Computed values

[learned potential, on a structure that it relaxed and DFT didn't] IrPd2Be3 in P4/mmm, (110) surface: adsorption energy of CO by a learned potential, on a structure that it relaxed and DFT didn't = -2.20 eV
[learned potential, on a structure that it relaxed and DFT didn't] Zr₁₀In₃Sb₃ (zirconium indium antimonide) in Fmm2, (111) slab: adsorption energy of CO by a learned potential, on a structure that it relaxed and DFT didn't = -3.62 eV
[learned potential, on a structure that it relaxed and DFT didn't] GaTi₃C₂ MAX phase(0001) surface: adsorption energy of CO by a learned potential, on a structure that it relaxed and DFT didn't = -2.56 eV
[learned potential, on a structure that it relaxed and DFT didn't] intermetallic TaIr₃Al₂(103) surface in P4/mmm: adsorption energy of CO by a learned potential, on a structure that it relaxed and DFT didn't = -1.89 eV
[learned potential, on a structure that it relaxed and DFT didn't] NdRh₂P (neodymium rhodium phosphide) in Cmcm, (100) slab: adsorption energy of CO by a learned potential, on a structure that it relaxed and DFT didn't = -1.43 eV
[learned potential, on a structure that it relaxed and DFT didn't] intermetallic Fe₃Pd₈(113) surface in C2/m, slab: large: adsorption energy of CO by a learned potential, on a structure that it relaxed and DFT didn't = -1.487 eV
[learned potential, on a structure that it relaxed and DFT didn't] NdRh₂As (neodymium rhodium arsenide) in Cmcm, (010) slab, slab: large: adsorption energy of CO by a learned potential, on a structure that it relaxed and DFT didn't = -1.86 eV
[learned potential, on a structure that it relaxed and DFT didn't] intermetallic V₄CrRu(010) surface in Cmmm: adsorption energy of CO by a learned potential, on a structure that it relaxed and DFT didn't = -3.48 eV
[learned potential, on a structure that it relaxed and DFT didn't] Y₂ZrN₃ (yttrium zirconium nitride) in P3̄m1, (112̄2) slab: adsorption energy of CO by a learned potential, on a structure that it relaxed and DFT didn't = -2.03 eV
[learned potential, on a structure that it relaxed and DFT didn't] Hf₃Cu₄Ge₂ (hafnium copper germanide) in P6̄2m, (101̄1) slab: adsorption energy of CO by a learned potential, on a structure that it relaxed and DFT didn't = -2.10 eV
[learned potential, on a structure that it relaxed and DFT didn't] Pd₂BiTe (palladium bismuth telluride) in P6̄m2, (101̄0) slab: adsorption energy of CO by a learned potential, on a structure that it relaxed and DFT didn't = -0.79 eV
[learned potential, on a structure that it relaxed and DFT didn't] Zr₃CBi(010) surface in Cmcm, slab: large: adsorption energy of CO by a learned potential, on a structure that it relaxed and DFT didn't = -3.56 eV
[learned potential, on a structure that it relaxed and DFT didn't] TiNb₅C₄ (titanium niobium carbide) in C2/m, (100) slab: adsorption energy of CO by a learned potential, on a structure that it relaxed and DFT didn't = -4.12 eV
[learned potential, on a structure that it relaxed and DFT didn't] intermetallic TmAuGa₂(010) surface in Cmcm: adsorption energy of CO by a learned potential, on a structure that it relaxed and DFT didn't = -0.63 eV
[learned potential, on a structure that it relaxed and DFT didn't] Rh₆CaGeSb₃(202̄1) surface in P6̄m2: adsorption energy of CO by a learned potential, on a structure that it relaxed and DFT didn't = -2.18 eV
[learned potential, on a structure that it relaxed and DFT didn't] BaNi₃Si₂ (barium nickel silicide) in C2/m, (001) slab: adsorption energy of CO by a learned potential, on a structure that it relaxed and DFT didn't = -0.91 eV
[learned potential, on a structure that it relaxed and DFT didn't] Hf₃Cu₄Si₄ (hafnium copper silicide) in Immm, (121) slab: adsorption energy of CO by a learned potential, on a structure that it relaxed and DFT didn't = -1.13 eV
[learned potential, on a structure that it relaxed and DFT didn't] Ba₂Ag₂Te₃ (barium silver telluride) in C2/m, (101̄) slab, slab: large: adsorption energy of CO by a learned potential, on a structure that it relaxed and DFT didn't = -0.31 eV
[learned potential, on a structure that it relaxed and DFT didn't] Ag₂NiF₄ (silver nickel fluoride) in Pbam, (010) slab, slab: large: adsorption energy of CO by a learned potential, on a structure that it relaxed and DFT didn't = -0.55 eV
[learned potential, on a structure that it relaxed and DFT didn't] Cs3MnCl5 in I4/mcm, (100) surface, slab: large: adsorption energy of CO by a learned potential, on a structure that it relaxed and DFT didn't = -0.18 eV
[learned potential, on a structure that it relaxed and DFT didn't] Zr₅GeSb₃(101̄0) surface in P6₃/mcm: adsorption energy of CO by a learned potential, on a structure that it relaxed and DFT didn't = -1.74 eV
[learned potential, on a structure that it relaxed and DFT didn't] Hf3Si2 in P4/mbm, (100) surface: adsorption energy of CO by a learned potential, on a structure that it relaxed and DFT didn't = -3.00 eV